Rh(acetylacetonato)2 on (111)-oriented Rh with predeposited Si at an areal density of 15.9 atoms/nm², 1.57 nm² cell, acac: acetylacetonate by rev-vdW-DF2 -> net Bader charge on the adsorbate -4.50 e, work function change on adsorption -1.20 eV, highest harmonic wavenumber of the adsorbate 3058 cm-1
organosilicate glass (SiCOH) with two methyl groups to three Si (modelled as Si27C18O45H54), reaction Si-CH3 + CH3OH → Si-OCH3 + CH4 of one molecule with one Si-CH3 bond, at one 1.85 Å bond picked as typical, with the attacked Si bonded to 3 O and 1 C, and the leaving C to 3 H and 1 Si at angles of 111°, 111° and 111° to the bond, at the transition state by r2SCAN+rVV10 (remark: the glass is a bond-switching model) -> imaginary wavenumber with the rest of the glass held still 938 cm-1, distance from the attacked Si to the leaving C 2.23 Å, distance from the attacked Si to the molecule's O 1.82 Å, distance from the molecule's O to the transferred H 1.09 Å, distance from the leaving C to the transferred H 1.49 Å
Mg-substituted GaAs (F-43m, 3.12% Mg occupancy on the Ga site, 6.9×10²⁰ cm⁻³), periodic charge-neutral doping, pristine r2SCAN lattice constants, SOC not included by HSE06 on r2SCAN geometries (remark: this method missed its lab check) -> rise of the absorption edge 0.424 eV, optical effective mass of the holes 0.415 m_e, unscreened plasma energy 1.51 eV
Si(100)-p(2×2) (clean, buckled dimers), C atom (in C3H9Si; bonded to 3 H and Si; one of 3 alike) of the adsorbed product of the step SiMe3Cl → SiMe3* + Cl*, areal coverage of 0.85 per square nanometer by PBEsol ΔSCF on r2SCAN+rVV10 geometries (remark: not checked against measurements; the product may have lower forms) -> core-level C 1s binding-energy shift (relative to C bonded to 3 H and Si in gaseous SiMe3Cl) -1.20 eV
low-density a-InGaZnO4 (5.24 g/cm³) with interstitial O, at a site where it rests at charge 0 as a peroxide ion, with O bonded to Ga at 1.93 Å, In at 2.28 Å, and O bonded to Zn at 1.96 Å, In at 2.22 Å, Fermi level at the conduction band minimum, against ½O2 by hybrid DFT (HSE06) (remark: a learned potential made the glass; not checked against measurements, and a related check on crystals missed; one site in one model) -> formation energy (charge 0) 1.10 eV, formation energy (charge -2) -0.64 eV
1,3-cyclohexadiene on Ru(10-15), 1.35 nm² cell, chd: 1,3-cyclohexadiene by RPBE//rev-vdW-DF2 (remark: not checked against measurements) -> mean adsorption energy per adsorbate (negative if bound) (0.7 per nm²) -1.60 eV, mean adsorption energy per adsorbate (negative if bound) (1.5 per nm²) -1.40 eV, mean adsorption energy per adsorbate (negative if bound) (3.0 per nm²) -0.68 eV
2H-MoSe2, B interstitial defect (B_i) by r2SCAN+rVV10 with HSE06 band edges (remark: a lower state may be missing; a charge may not be stable) -> zero phonon line (hole capture at charge -1) 0.78 eV, relaxation energy (hole capture at charge -1) 0.31 eV, mean phonon energy (hole capture at charge -1) 46 meV, lower bound on the Huang Rhys factor (hole capture at charge -1) 6.8, classical barrier to nonradiative capture (hole capture at charge -1) 0.17 eV, emission width at 300 K (hole capture at charge -1) 0.33 eV
Al(acac)(CH3)2 adsorbed on Al-terminated θ-CuAl2(001), acac: acetylacetonate by detailed balance with unit sticking on rev-vdW-DF2 (remark: this method missed its lab check on binding energies) -> log10 of the desorption rate constant in s⁻¹ (200 °C) 0.0, log10 of the desorption rate constant in s⁻¹ (300 °C) 3.6, log10 of the desorption rate constant in s⁻¹ (400 °C) 6.0
gas-phase reaction Ta(OtBu)5 + H2S → Ta(OtBu)4(SH) + tBuOH by ωB97M(2)//PBE0-D3(BJ) (remark: not checked against measurements; the saddle lies below the separated products; the barrier from the reactants' complex may be much higher) -> activation enthalpy at 298 K (one step, from separated reactants) 1.4 kJ/mol
hydroxylated β-Ga2O3(010), with 5.8 terminal OH and 5.8 bridging OH per nm², reaction O-H* + TiCl4 → O-TiCl3* + HCl (first ligand exchange), 1.37 nm² cell by r2SCAN+rVV10 (remark: other bonds change too) -> zero-point correction to the activation barrier (from an intermediate) -0.15 eV, zero-point correction to the transition-state energy (relative to the separated reactants) 0.03 eV, zero-point correction to the reaction energy (from the separated reactants to the separated products) -0.11 eV
amorphous In-Ga-Zn oxide (In:Ga:Zn = 5:1:6), Ga atom (bonded to 5 O; 3.66 Å from the defect) at an O vacancy holding one H (charge -1; as H on metal; the missing O was bonded to 1 In and 3 Zn; nearest metals Zn at 1.6 Å, Zn at 1.8 Å, In at 2.0 Å, Zn at 2.2 Å and Zn at 3.1 Å) by LAK on r2SCAN geometries (remark: such values missed their lab check; a learned potential made the glass; it may ionize in a larger cell; metals trap two of the electrons, and in HSE06 such forms are almost never as stable as charge +1) -> quadrupole coupling C_Q of ⁷¹Ga -22.1 MHz
M-phase (P21/c) HfO2 (100) film with 6 layers of metal ions and vacuum on both sides, both surfaces substituted, each with 1 × (3 O → 2 N) per 27 Å² by r2SCAN+rVV10 (remark: not checked against measurements) -> surface energy (mean of both faces, relative to the crystal and free NH3 and H2O at 0 K) 5.27 J/m², energy relative to the bulk monoclinic (P21/c) phase and free NH3 and H2O at 0 K 1491.1 meV per cation, energy change from the bare film (per 3 O replaced by 2 N, taking up NH3 and giving off H2O, negative if favorable) 5.208 eV, magnitude of the difference between its faces' vacuum levels 0.11 eV, change in ionisation energy from the bare film (from the bulk band edge, mean of both faces) -1.91 eV
model SiOCH: methylated a-SiO2, 2.8 Si-CH3 nm⁻², 1.4 OH nm⁻², reaction O-H* + SiH3(NSi2H6) → O-SiH2(NSi2H6)* + H2, slab cell with a surface area of 1.45 nm² by HSE06-D3(BJ)//r2SCAN+rVV10 (remark: not checked against measurements; one patch of a glass that a learned potential made; the slab may have a lower form) -> reaction energy (from the separated reactants to the adsorbed products) -1.57 eV, reaction energy (from the separated reactants to the separated products) -1.50 eV, desorption energy of the gaseous product 0.07 eV
Mg4Rh7P6 (Im-3m), r2SCAN structure by hybrid DFT (HSE06) -> ballistic conductance per area (across the (001) plane) 0.220 ×10¹⁵ S/m², ballistic conductance per area (across the (110) plane) 0.240 ×10¹⁵ S/m², ballistic conductance per area (across the (111) plane) 0.253 ×10¹⁵ S/m²
BeO (P6_3mc, no. 186), (0001) intrinsic stacking fault with ...ABABCBCB... stacking, 3% compressive strain normal to the plane, including the work done against the constant normal stress by DFT (r2SCAN) (remark: not checked against measurements) -> fault energy 48.1 mJ/m²
polar orthorhombic (Pca21) Hf0.5Zr0.5O2 with Mg on 3.12% of the cation sites and compensating vacancies on 1.56% of the O sites, (001) film at -1% biaxial strain, one quasi-random Zr16Hf15MgO63 cell, uniform polarization reversal through the tetragonal structure by r2SCAN+rVV10 (remark: not checked against measurements) -> switching barrier 51.0 meV per formula unit, energy of the reversed state relative to the start, with the dopants left in place 11.5 meV per formula unit, spontaneous polarization (half the charge switched along c) 52.6 μC/cm²
an extra K atom in amorphous SiO2 with one OH group to six Si, charge +1, Fermi level at mid-gap, mean over cells' lowest sites by DD-PBE0 on r2SCAN geometries (remark: not checked against measurements; the glass is a bond-switching model) -> solution energy (against a free K atom) -4.10 eV
gaseous Zr(OH)2⁻, doublet, anion of: dihydroxozirconium by ωB97X-D3(BJ) -> Zr-O distance (center to ligand) 1.985 Å, O-Zr-O angle 179 degrees
isolated neutral Cr–Mo atom pair, screened-to-unscreened ratio of the internuclear potential, for the lowest state found by scalar-relativistic r2SCAN (remark: not checked against measurements) -> screening function (1.2 Å apart) 0.00247, screening function (1.3 Å apart) 0.00139, screening function (1.4 Å apart) 0.000696, screening function (1.5 Å apart) 0.000282, screening function (1.6 Å apart) 5.65e-05, screening function (1.8 Å apart) -0.000130
interstitial H in a non-crystalline In-Ga-Zn mixed oxide (In:Ga:Zn = 3:2:1 by moles of metal), model 8 (174 atoms/cell) by HISS (remark: a learned potential made the glass; not checked against measurements) -> transition level below conduction band (+1/-1, between each charge's most stable site, counting only the hydride at -1) -0.30 eV, transition level below conduction band (+1/-1, between each charge's most stable site) -0.13 eV
cyclo[CH2CH2CH2CH2CH2CH2CHCH] on Si-terminated IrSi(011) (axes b < a < c) by optB88-vdW//rev-vdW-DF2 (remark: the same calculation in rev-vdW-DF2 missed its lab check on binding energies) -> harmonic free energy of adsorption at 10 Pa (200 °C) 0.01 eV, harmonic free energy of adsorption at 10 Pa (300 °C) 0.30 eV, harmonic free energy of adsorption at 10 Pa (400 °C) 0.59 eV
the gas-phase protolysis HfCl4 + N2H4 → Hf(NH2NH)Cl3 + HCl by transition-state theory with Eckart tunneling on r2SCAN-D4//ωB97X-D3(BJ) (remark: the same calculation in ωB97M-V missed its lab check on rates) -> log10 of the rate constant in cm³ molecule⁻¹ s⁻¹ (100 °C, high-pressure limit) -15.6, log10 of the rate constant in cm³ molecule⁻¹ s⁻¹ (200 °C, high-pressure limit) -15.2, log10 of the rate constant in cm³ molecule⁻¹ s⁻¹ (300 °C, high-pressure limit) -14.9, log10 of the rate constant in cm³ molecule⁻¹ s⁻¹ (400 °C, high-pressure limit) -14.6
gaseous tris(isopropylcyclopentadienyl)lanthanum (La(iPrCp)3), C atom (bonded to 3 H and C; the higher in binding energy of 2 such; one of 2 alike), isolated molecule by RPBE ΔSCF on r2SCAN+rVV10 geometries (remark: its lab check passed, but lacked some of these elements) -> core-level C 1s binding energy (from the vacuum level, calibrated to one measured line) 290.25 eV, core-level C 1s binding-energy shift (relative to C bonded to 4 H in gaseous CH4) -0.59 eV
Dy2O3 (Ia-3, no. 206), Cl interstitial defect (Cl_i) by DFT (r2SCAN) (remark: the spin is unsure; a lower state may be missing) -> unpaired electrons (charge +1) 0.0
amorphous Al2O3 film on amorphous SiO2, interstitial H (charge -1; 0.5 Å into the amorphous Al2O3 from the interface; nearest its centre are H at 0.0 Å, Al at 1.6 Å and Al at 2.3 Å) in a stack by PBEsol on HSE06 geometries (remark: atoms' shifts narrowly missed their lab check; one small model of the interface; includes a wider rearrangement of the stack) -> initial-state O 1s binding-energy shift caused by the defect (one atom 2.8 Å from the defect's centre) -0.77 eV, initial-state Si 2p binding-energy shift caused by the defect (one atom 2.9 Å from the defect's centre) -0.58 eV, initial-state O 1s binding-energy shift caused by the defect (one atom 2.9 Å from the defect's centre) -0.72 eV, initial-state O 1s binding-energy shift caused by the defect (one atom 3.4 Å from the defect's centre) -0.99 eV
conversion of Mo(NH)Cl* and H* to Mo(NH)* and HCl* on the mixed Mo–N termination of β-Mo2N(001) by optB88-vdW//rev-vdW-DF2 (remark: this method puts whole depositions too far uphill; the program warned about an electronic state) -> reaction energy (each species adsorbed separately) 2.83 eV
splitting of the Zr–N bond of Zr(OH)3-NHZr(OH)3 (a molecular model of the oxidised surface of zirconium nitride) on reaction with HF in water, 3 additional explicit waters, etchant concentration 1 mol/L, via initial coordination of the entering group to the metal by r2SCAN-D4/SMD//B3LYP-D4 (remark: this method missed its lab check; the change with temperature is unreliable; rough, as its top isn't a saddle; the metal has fewer neighbors than in many solids, so may react far more easily than its film; the metal may hold too few waters; ωB97M-V's barriers on metals are below measured ones; forms with a further bridge, which can be much lower, were left out) -> log10 of the Eyring rate per bond in s⁻¹ (80 °C, 1 mol/L of etchant) 6.0
the gas-phase dissociative ionization e⁻ + nacnac → CH3NCCHC(CH3)NCH3 + CH3⁺ + 2 e⁻, parent molecule: the neutral radical of the N,N'-dimethyl-2,4-pentanediiminato ligand by r2SCAN-D4//ωB97X-D3(BJ) (remark: not checked against measurements) -> thermochemical threshold energy at 0 K 11.77 eV
CHCNC adsorbed on the Al/Ir termination of IrAl(110) by rev-vdW-DF2 -> net Bader charge on the adsorbate -1.16 e, work function change on adsorption (one adsorbate per 1.02 nm²) -0.06 eV, highest harmonic wavenumber of the adsorbate 3003 cm-1
Cu2O(100) with 5.6 bridging OH per nm² (a model of copper's native oxide), reaction O-H* + HfI4 → O-HfI3* + HI, 1.43 nm² cell, gas at 10 Pa by transition-state theory on HSE06-D3(BJ)//r2SCAN+rVV10 (remark: r2SCAN+rVV10 missed its lab check on sticking probabilities; includes a rearrangement of the surface; with estimated vibrations) -> log10 of the net rate per site in s⁻¹, ignoring competing reactions (150 °C) -2.8, log10 of the net rate per site in s⁻¹, ignoring competing reactions (250 °C) 0.1, log10 of the net rate per site in s⁻¹, ignoring competing reactions (350 °C) 2.1, log10 of the net rate per site in s⁻¹, ignoring competing reactions (450 °C) 3.3
non-crystalline In–Ga–Zn oxide with [In]:[Ga]:[Zn] = 5:1:3, Zn atom (with a share of the trapped electrons; neighbours O at 1.88, 1.92, 1.98 and 2.06 Å; nearest metal In at 2.99 Å; 2.23 Å from the defect) at an O vacancy (charge 0; the missing O was bonded to 3 In and 1 Zn; nearest metals In at 1.7 Å, In at 1.9 Å, Zn at 2.2 Å, In at 2.7 Å and In at 3.5 Å) by DFT (r2SCAN) (remark: such values missed their lab check; a learned potential made the glass) -> quadrupole coupling C_Q of ⁶⁷Zn 29.5 MHz, field-gradient asymmetry η 0.68
NH2 adsorbed on W(110), with half a layer of O in threefold hollows (2×1), coverage 0.88 per nm², intact by RPBE -> shortest bond from adsorbate N to surface W 2.15 Å